Simulation summary

PET-MAD-S 1.6+D3(BJ) (machine-learned potential) gives WSSe [Cm] a formation energy from the elements of -0.82 eV per atom.

DFT-r2SCAN gives ZrTiW<sub>12</sub> [Cmmm] a formation energy from the elements of 0.03 eV per atom.

DFT-PBEsol gives FeNi2O4 [Fd-3m] (remark: doubtful: it includes the strain energy of another functional's geometry) a formation energy from the elements of -1.04 eV per atom.

DFT-PBEsol predicts that CSi<sub>7</sub> [R3m] has a formation energy from the elements of 0.23 eV per atom.